## Ir5 cluster adsorbed on the clean (001) surface of monoclinic WO3, lowest-energy 3D or upright configuration
r²SCAN+rVV10 results
shortest Ir-Ir distance within the cluster: 2.35 Å
shortest distance to a surface O atom: 1.96 Å
net Bader charge on the cluster: 1.57 e
net Hirshfeld spin moment on the cluster: 0.9 μB
adhesion energy against the free cluster frozen in this shape (positive if bound): 7.67 eV